{"formula": "Ta₂Hf₃Ge₃", "sg": "P6₃/mcm", "case": "Neᵢ⁰ center, 32-site supercell, all Δμ = 0 relative to the elemental phases", "xc": "PET-MAD-S 1.6 (machine-learned potential)", "formation energy [eV]": 4.12}
{"formula": "K₂S₃ (potassium trisulfide)", "sg": "Cmc2₁", "case": "(100)-oriented surface, 10.8 Å thin film", "xc": "HSE", "average nearest-neighbor distance ⟨dNN⟩ [angstrom]": 2.497, "film thickness (nucleus to nucleus) [angstrom]": 10.42, "smallest interatomic separation [angstrom]": 2.053}
{"formula": "GaInPSb", "sg": "P3m1", "case": "Se_Sb center, 1 out of 9", "xc": "GGA-PBEsol", "remark": "doubtful", "substitutional energy [eV]": -0.36}
{"formula": "zinc-blende GaSb", "sg": "F-43m", "case": "Cu substituting for Ga, 1 in 16", "xc": "PET-MAD-S 1.6 (machine-learned potential)", "substitutional energy [eV]": 1.06}